DFT results

Crystal & Symmetry & Method & Bulk modulus B [GPa] \\
\hline
HfMn$_{2}$V$_{6}$ & C2/m & PET-OMat-S (machine-learned potential) & 181 \\
CuPt$_{2}$Si & Fmmm & PET-OMat-S (machine-learned potential) & 191 \\
AlHg$_{2}$LiSe$_{4}$ & I-42m & PET-OMat-S (machine-learned potential) & 38 \\
ordered Cs$_{0.5}$K$_{0.5}$MgSb$_{0.75}$As$_{0.25}$ & I4mm & HISS & 20 \\